DFT results

Co (space group P63/mmc), in shear on (11-20) along [0001], other stresses relaxed by DFT (PBEsol) (remark: not checked against measurements; approximate; only a few wavevectors were tested) -> true stress at the first instability (an elastic one) 10.2 GPa, engineering shear strain at the first instability 10.9 %
Se-site-doped 2H-WSe2 (P63/mmc) with an atomic ratio Ge/(Se + Ge) of 2.08% (6.7×10²⁰ cm⁻³), bulk layered crystal, periodic array of neutral dopants, at the undoped r2SCAN+rVV10 lattice, no spin-orbit coupling by LAK on r2SCAN+rVV10 geometries (remark: not checked against measurements) -> shift on doping of the lowest level into which the conduction band edge splits -0.049 eV, spectral weight of the lowest level into which the conduction band edge splits 33 %, shift on doping of the second-lowest level into which the conduction band edge splits 0.036 eV, spectral weight of the second-lowest level into which the conduction band edge splits 53 %
amorphous HfO2 with 6.7 F per nm², N atom (bonded to 2 C and Hf, and to Hf of the surface; one of 2 alike) of intact adsorbed HfCp(NMe2)3, coverage 0.84 per nm² by r2SCAN ΔSCF on r2SCAN+rVV10 geometries (remark: not checked against measurements; one small patch, and a learned potential made the glass; the surface is metastable, as it has a lower form) -> core-level N 1s binding-energy shift (relative to N bonded to 2 C and Hf in gaseous HfCp(NMe2)3, a mean over 3 such atoms) 1.03 eV, initial-state part of the N 1s shift (relative to N bonded to 2 C and Hf in gaseous HfCp(NMe2)3, a mean over 3 such atoms) 2.09 eV, final-state (screening) part of the N 1s shift (relative to N bonded to 2 C and Hf in gaseous HfCp(NMe2)3, a mean over 3 such atoms) -1.06 eV
a-In–Ga–Zn–O with cation ratio In:Ga:Zn = 1:1:4, H atom (of a hydroxyl; nearest O at 0.992 and 1.84 Å; its O has Zn at 1.99 Å (which has 4 O), Ga at 2.01 Å (4 O), Zn at 2.25 Å (4 O)) at interstitial H (charge +1; as a hydroxyl; nearest metals Zn at 2.4 Å, Ga at 2.4 Å, Zn at 2.6 Å, In at 2.7 Å and Ga at 3.3 Å) by r2SCAN meta-GGA (remark: such values missed their lab check, which had only other elements; a learned potential made the glass; includes a lasting rearrangement of the glass) -> quadrupole coupling C_Q of ²H 0.216 MHz, field-gradient asymmetry η 0.09
HfO2/SiO2 on Si(001), O atom (bonded to 1 Si at 1.69 Å and 2 Hf at 1.99 to 2.32 Å; 2.0 Å from the defect's centre; 0.3 Å into the amorphous SiO2 from the SiO2/HfO2 interface nearest the channel's upper face) at an O vacancy (charge 0; 0.5 Å into the amorphous SiO2 from the SiO2/HfO2 interface nearest the channel's upper face) in a stack by PBEsol ΔSCF on HSE06 geometries (remark: atoms' shifts narrowly missed their lab check; one small model of the interface; a final state kept from drawing electrons into an empty level) -> core-level O 1s binding-energy shift (relative to the mean line inside the amorphous SiO2 on the channel's upper face without the defect) 0.22 eV, initial-state part of the O 1s shift (relative to the mean line inside the amorphous SiO2 on the channel's upper face without the defect) 1.00 eV, final-state (screening) part of the O 1s shift (relative to the mean line inside the amorphous SiO2 on the channel's upper face without the defect) -0.78 eV
theta-Al2O3 (space group C2/m, #12), vacancy on the aluminum sublattice neighboring substitutional hafnium on the aluminum site, charge -1, spin 1/2, on the Al site with 4 O at a mean 1.77 Å and the Al site with 6 O at a mean 1.93 Å, about Cs symmetry, nucleus: Al with 4 O at 1.75 to 1.80 Å, 3.13 Å from the atom with the most spin, mean of 2 alike by PBEsol on HSE06 geometries -> quadrupole coupling eQVzz/h of ²⁷Al 5.57 MHz, net spin on the atom (in its Voronoi cell) -0.001 electrons
gaseous AlMe2(PH3), name: dimethyl(phosphine)aluminium by PBE0-D3(BJ)//ωB97X-D3(BJ) (remark: not checked against measurements; another form is lower in this method) -> adiabatic electron affinity (the anion is in loosely held pieces) 0.45 eV, anion vertical detachment energy (the anion is in loosely held pieces) 1.17 eV
one argon atom introduced into the amorphous MoN structure, in one cell, at the highest saddle of the easiest endless path, with nearby atoms Mo 2.30, N 2.39, N 2.42, Mo 2.50, N 2.51 Å away, without zero-point energy by r2SCAN meta-GGA (remark: not checked against measurements; a saddle's energy may be too low, if the glass itself settled; for H in metallic glasses such barriers are mostly above the measured ones; a learned potential made the glass) -> activation energy of permeation (per atom, from Ar gas) 7.82 eV
bulk solid phase of ScF3 (space group Pm-3m), etch reaction ScF3(s) + 3 C2H6(g) → Sc(C2H5)3(g) + 3 HF(g) by r2SCAN+rVV10 -> overall reaction energy per atom removed 11.75 eV
GeTe (space group R3m, #160), polar rhombohedral structure, in biaxial tension in (0001), equal strains in the plane, free along its normal by DFT (PBEsol) (remark: past the first instability in r2SCAN) -> mean in-plane true stress (at 12% biaxial strain) 6.41 GPa, mean in-plane true stress (at 14% biaxial strain) 6.93 GPa, mean in-plane true stress (at 16% biaxial strain) 7.21 GPa, mean in-plane true stress (at 18% biaxial strain) 7.17 GPa
reaction Rh(C2H4)2(Cp)* → Rh(cyclo[CCHCHCHCH])(C2H4)2* + H* on Rh(111) precovered with 7.6 CO per nm², 1.57 nm² cell by rev-vdW-DF2 -> C-H distance in the transition state (breaking bond) 1.66 Å, magnitude of the transition state's imaginary frequency (rigid slab) 630 cm-1, net Bader charge on the adsorbate in the transition state 0.48 e, zero-point correction to the forward barrier -0.15 eV
hexagonal La2O3 (space group P-3m1), Sb on La's site, net spin 1 μB at charge -1 and 0 μB at charge -2, in a metastable form at charge -1 by HISS (remark: one charge is never the lowest (negative U); such values missed their lab check) -> relaxation energy (charge -1, from the geometry of charge -2) 1.04 eV, Huang Rhys factor (charge -1, from the geometry of charge -2) 40, effective phonon energy (charge -1, along the -1/-2 configuration coordinate) 21 meV, relaxation energy (charge -2, from the geometry of charge -1) 1.16 eV, Huang Rhys factor (charge -2, from the geometry of charge -1) 41, effective phonon energy (charge -2, along the -1/-2 configuration coordinate) 24 meV
OsAl (space group Pm-3m), Ar migration by the interstitial mechanism, at the highest saddle for diffusion in three dimensions, Ar next to 3 Os and 2 Al, host Os displaced off the lattice sites by r2SCAN meta-GGA -> vibrational energy ħω of Ar in the fixed host (lower of two modes across the path) 39 meV, vibrational energy ħω of Ar in the fixed host (higher of two modes across the path) 56 meV
C replacing Si near the interface between nitrided SiO2 and the 4H-SiC(11-20) substrate, 2.3 Å into the 4H-SiC from interface 1 by TASK (remark: one site in one model; one charge is only metastable; the same calculation in HSE06 missed its lab check) -> transition level above valence band of 4H-SiC (+1/0) -0.50 eV, transition level above valence band of 4H-SiC (-1/-2) 3.07 eV
amorphous In-Zn oxide (In:Zn = 1:5), Zn atom (neighbours O at 1.96, 1.97 and 1.97 Å; H at 1.63 Å; nearest metal Zn at 2.86 Å; 1.63 Å from the defect) at interstitial H (charge -1; as H on metal; nearest metals Zn at 1.6 Å, In at 1.9 Å, Zn at 2.2 Å, Zn at 3.1 Å and In at 3.2 Å) by LAK on r2SCAN geometries (remark: such values missed their lab check; a learned potential made the glass; usually not the lowest form at this charge; includes a lasting rearrangement of the glass) -> quadrupole coupling C_Q of ⁶⁷Zn 15.7 MHz, field-gradient asymmetry η 0.82
Be-doped GaAlAs2 (P-4m2, 1.4×10²¹ cm⁻³, 12.5% of Ga sites substituted), ordered alloy, periodic array of neutral dopants, at the undoped r2SCAN lattice, no spin-orbit coupling by r2SCAN meta-GGA (remark: the same calculation in HSE06 missed its lab check) -> rise of the absorption edge 0.446 eV, optical effective mass of the holes 0.518 m_e, unscreened plasma energy 1.91 eV